Calculated properties

DFT-PBEsol run on Al₃Ru₂ in I4/mmm, random distribution of Ru on the Al sublattice, 5% Al-site defects, equivalent to 3.0 in every 100 lattice sites, spins initialized ferromagnetically (remark: relaxed without spin) finished: density of states at the Fermi level = 0.40 states/(eV atom)
hybrid DFT (HSE06) run on wurtzite AlN in P63mc, Ti on Al's site next to Y on Al's site, charge -1, spin 1, about Cs symmetry, nucleus: Al with 4 N at 1.85 to 1.92 Å, 2.87 Å from the atom with the most spin, mean of 2 alike (remark: the isotropic part lacks core polarization) finished: principal ²⁷Al hyperfine value (smallest in size) = 4.92 MHz, principal ²⁷Al hyperfine value (middle in size) = 5.25 MHz, principal ²⁷Al hyperfine value (largest in size) = 6.37 MHz
PBE0-D3(BJ)/SMD//B3LYP-D4 run on Ti–O bond cleavage in Ti(OH)₃-OTi(OH)₃ (a cluster model of TiO₂) by HF₂⁻ in aqueous solution, no further explicit waters, etchant at 1 mol/L, a path on which the metal first binds the new group (remark: this method missed its lab check; the metal has fewer neighbors than in many solids, so may react far more easily than its film; the metal may hold too few waters; with so few waters the barrier may be far off; ωB97M-V's barriers on metals are below measured ones; forms with a further bridge, which can be much lower, were left out) finished: Gibbs energy barrier at 25 °C (largest rise from the reactants or any minimum reached first) = 51.8 kJ/mol, log10 of the Eyring rate per bond in s⁻¹ (25 °C, 1 mol/L of etchant) = 3.7
a mean-field microkinetic model on optB88-vdW//rev-vdW-DF2 (worse than guessing on published processes) run on Ru thermal ALD on Ru(0001) with RuH₂(PF₃)₄ as the precursor and NH₃ as the co-reactant, doses: 10 Pa for 2 s then 100 Pa for 10 s, with 5 s purges (remark: this model missed its lab check; unlimited, CVD-like growth from an endless supply of gas) finished: net Ru growth per cycle (200 °C) = 0.45 atoms/nm², net Ru growth per cycle (300 °C) = 0.64 atoms/nm², net Ru growth per cycle (400 °C) = 0.61 atoms/nm²
HSE06-D3(BJ)//r²SCAN+rVV10 run on H-terminated Si(111) with one H per top-layer Si atom, etch step (*Si)3SiF + F(g) → (*Si)2SiF2 + *Si• (F• breaking the Si-Si back bond), surface unit cell of 1.15 nm² (remark: this method missed its lab check on barriers; a barrierless path may exist; its electronic state is in doubt; semilocal DFT tends to lower or remove radicals' barriers; the etchant has already bound at the start; the saddle covers only part of the step; the saddle may be that of another motion) finished: reverse barrier = 1.10 eV
r²SCAN+rVV10 on rescaled PBEsol geometries run on Co in P63/mmc, step along [-12-10] on the (10-10) surface, unreconstructed, one layer high (remark: this method missed its lab check) finished: step formation energy per length (extrapolated to an isolated step from terraces 7.9 to 15.8 Å wide) = 131.7 meV/Å
PBE0-D3(BJ)/SMD//B3LYP-D4 with no outer waters run on the aqueous conversion of [TeOF(OH)2]⁻ (seesaw, singlet) to [TeF(OH)4]⁻ (square pyramidal, singlet), balanced by liquid water (remark: not checked against measurements) finished: standard Gibbs energy change at 25 °C = 25.6 kJ/mol
harmonic transition-state theory on r²SCAN+rVV10//rev-vdW-DF2 run on the reaction N2H4* → 2 NH2* on Ir(211) precovered with 1.6 (EtCp) per nm², 1.82 nm² cell (remark: the same calculation in rev-vdW-DF2 missed its lab check on clean surfaces' barriers; any barrier to entering the layer is left out) finished: log10 of the reaction probability per collision from the gas (300 °C, if the layer doesn't block it) = 0.0
r²SCAN+rVV10 run on (OH + H)/Ge(100)-(2×1) with one pair on every dimer and all pairs oriented alike along the row, band of the Ge-O stretch of O bonded to Ge and Hf (mixed with the Hf-O stretch of O bonded to Ge and Hf; the higher in wavenumber of 2 such; one mode per cell) at the reacting site after the step O-H* + Hf(NMe2)4 → O-Hf(NMe2)3* + HNMe2, 1.3 nm² supercell (remark: the product may have lower forms) finished: share of the named motion in the band = 50 %
PBEsol ΔSCF on r²SCAN+rVV10 geometries run on clean C54-TiSi₂(001), Si atom (in C3H9Si; bonded to 3 C, and to Si of the surface) of reacted SiMe3F (split into C3H9Si (on Si and Ti) and F (on Ti)), adsorbate coverage of 0.64 per nm² (remark: its lab check passed, but had no case like this; the thin slab distorts; the surface is metastable, as it has a lower form; other products may be lower) finished: core-level Si 2p3/2 binding energy (from the Fermi level, calibrated to one measured line) = 100.08 eV, core-level Si 2p3/2 binding-energy shift (relative to the substrate's own line) = 0.92 eV
transition-state theory on HSE06-D3(BJ)//r²SCAN+rVV10 run on amorphous Si3N4 with 4.3 NH2 and 4.3 NH per nm², etch step (*N)2SiF2 + HF(g) → (*N)SiF3 + *NH (HF breaking the Si-N back bond, with a neighbouring group of the surface as the proton's relay; once the site has reacted with 1 HF), at the Si that starts bonded to F at 1.59, F at 1.60, N at 1.72 and N at 1.73 Å, whose 1.73 Å bond breaks, 1.16 nm² cell (remark: r2SCAN+rVV10 missed its lab check on barriers; its edge-sharing tetrahedra may be unusually reactive; one patch of a glass that a learned potential made; one site of one small amorphous model; the surface is metastable, as it has a lower form) finished: log10 of the rate of crossing the barrier in s⁻¹ (from the gas at 1 Torr, per free site, 250 °C) = -0.6, log10 of the rate of crossing the barrier in s⁻¹ (from the gas at 1 Torr, per free site, 600 °C) = 1.0, log10 of the rate constant of crossing the barrier in s⁻¹ (from the adsorbed state, 25 °C) = -5.8, log10 of the rate constant of crossing the barrier in s⁻¹ (from the adsorbed state, 250 °C) = 2.5, log10 of the rate constant of crossing the barrier in s⁻¹ (from the adsorbed state, 600 °C) = 6.9
r²SCAN+rVV10 run on 4H-SiC(0001) (top Si atoms each bonded to one H) after replacing 12.2 H/nm² with Br, surface unit cell of 0.98 nm² (remark: a rebuilt layer, which a real surface needn't reach; on the hexagonally stacked one of this polytype's two terraces; this method missed its lab check on level shifts) finished: highest occupied level of the slab's upper half (relative to vacuum) = -4.15 eV, lowest unoccupied level of the slab's upper half (relative to vacuum) = -3.98 eV
HISS run on an O vacancy with added 2 F near the interface of GeO2 on Ge(001), 0.4 Å into the amorphous GeO2 from interface 1 (remark: one site in one model; not checked against measurements) finished: passivation reaction energy (negative if exothermic) exchanging atoms with F2 molecules (Fermi level at mid-gap of Ge) = -7.43 eV, passivation reaction energy (negative if exothermic) from 2 HF, releasing H2 (Fermi level at mid-gap of Ge) = -1.35 eV
HISS run on cubic zinc(II) sulfide, S monovacancy (V_{S}), total magnetization (μB): 1 for q = -1, 0 for q = -2 finished: mass-weighted displacement ΔQ between the charge states (-1/-2) = 3.83 amu^½ Å, largest displacement of an atom between the charge states (-1/-2) = 0.22 Å
a collision-limit estimate on CCSD(T)//PBE0-D3(BJ) run on the gas-phase reaction LaCp2(OEt) → LaCp2 + OEt (remark: not checked against measurements; a large T1 diagnostic) finished: log10 of an upper bound on the high-pressure rate constant in s⁻¹ (200 °C) = -33.5, log10 of an upper bound on the high-pressure rate constant in s⁻¹ (300 °C) = -24.2, log10 of an upper bound on the high-pressure rate constant in s⁻¹ (400 °C) = -17.7
r²SCAN+rVV10 run on cation-codoped polar orthorhombic Hf₀.₅Zr₀.₅O₂ containing Sr (6.25% of cation sites) and Nb (12.5% of cation sites), zero external stress, random alloy modelled by one Hf₁₃Zr₁₃Nb₄Sr₂O₆₄ SQS (remark: not checked against measurements) finished: lattice constant a = 5.267 Å, lattice constant b = 5.052 Å, lattice constant c = 5.106 Å
HSE06 + one-dimensional multiphonon theory run on rutile stannic oxide in P4₂/mnm, Mo-for-Sn substitution (Mo_{Sn}), total magnetization (μB): 1 for q = +1, 2 for q = 0 (remark: other routes probably dominate; depends on where the coupling is taken; such values missed their lab check badly, and real capture can be far faster) finished: direct multiphonon capture cross-section at 300 K (hole capture at charge 0) = 4.8e-23 cm², direct multiphonon capture cross-section at 150 K (hole capture at charge 0) = 2e-23 cm², direct multiphonon capture cross-section at 450 K (hole capture at charge 0) = 2.6e-22 cm², direct multiphonon capture coefficient at 300 K (hole capture at charge 0) = 4.8e-16 cm³/s, activation energy of the capture cross-section near 300 K (hole capture at charge 0) = 0.08 eV
r²SCAN+rVV10 run on unsupported 8-cation-layer (011) slab cleaved from ferroelectric o-ZrO₂ (Pca21), polar axis ∥ c, H₂O adsorbed on both sides (4 per side per 38 Å² cell), the positive side losing 1 H⁺ per cell to the negative side (remark: not checked against measurements; the bare film is only metastable; some molecules are loosely bound and turn easily; sensitive to the arrangement of H) finished: change in ionisation energy from the bare film (from the bulk band edge, mean of both faces) = 0.19 eV
r²SCAN+rVV10 run on HfF₄(1̄11) facet, reaction Hf(acac)* + F* + Sn(acac)2(g) → Hf(acac)2* + SnF(acac)(g) at a top Hf atom (originally bonded to 6 F), surface unit cell of 1.78 nm² (remark: not checked against measurements) finished: reaction energy of the ligand's uptake = -0.69 eV
r²SCAN+rVV10 run on HfS2 in P-3m1, (10-10) surface, 1T polytype, 15.7 Å slab, relaxed in the 1×1 cell, cut between atomic planes 1.05 Å apart, with S outermost on both sides, for the outermost S atom (remark: may depend on the slab's thickness) finished: outward displacement from the bulk site = 0.18 Å, lateral displacement from the bulk site = 0.16 Å, Bader charge = -1.04 e, shortest S-Hf distance = 2.424 Å
HSE06 ΔSCF on r²SCAN+rVV10 geometries run on pristine wurtzite ZnO(101̄0), surface Zn atom (bonded to 3 O, and to O of the adsorbate; 0.1 Å above the adsorbate-free surface's top heavy atom) beside reacted MoO2Cl2 (split into ClMoO2 (on O and Zn) and Cl (on Zn)), adsorbate coverage of 0.75 per nm² (remark: its lab check passed, but had no case like this; other products may be lower) finished: core-level Zn 2p3/2 binding-energy shift (relative to the substrate's own line) = 0.42 eV
a mean-field microkinetic model on optB88-vdW//rev-vdW-DF2 (worse than guessing on published processes) run on thermal ALD of CuAl2 on Al/Cu-terminated θ-CuAl2(101) from Cu(P(CH3)3)Cp, then Al(C2H5)3, doses: 10 Pa for 2 s then 100 Pa for 10 s, with 5 s purges (remark: this model missed its lab check; the precursor already loosens a ligand as it lands; the model has no sink for the precursor's carbon, so any that stays limits growth; saturation is unsure, as dense layers rebuild the surface; self-limited growth, off the film's composition, with solid C favoured; not yet steady) finished: net Al growth per cycle (100 °C) = 0.00 atoms/nm², net Cu growth per cycle (100 °C) = 0.21 atoms/nm²
LAK with a full core hole on r²SCAN geometries run on a-In-Zn-O (cation ratio In:Zn = 5:1), O atom (neighbours In at 2.16 Å (which has 5 O), In at 2.21 Å (6 O), In at 2.27 Å (6 O), In at 2.29 Å (6 O)), quenched, defect-free, sample ID 4, 1 eV broadening applied, energy calibrant: measured ZnO peak (remark: such values missed their lab check; a learned potential made the glass) finished: onset of the O K-edge absorption (where the cross-section reaches 0.25 Mb) = 531.47 eV, centroid of the O K-edge absorption (over 528 to 548 eV) = 537.98 eV, peak energy of the O K-edge absorption (1st of 2 peaks) = 533.5 eV, peak energy of the O K-edge absorption (2nd of 2 peaks) = 537.4 eV
hybrid DFT (HSE06) run on wurtzite ZnO with Na on 8.33% of the cation sites and Sc on 8.33% of the cation sites, stress-free, one quasi-random Zn40Na4Sc4O48 cell (remark: not checked against measurements) finished: longitudinal sound speed along c at open circuit = 5.99 km/s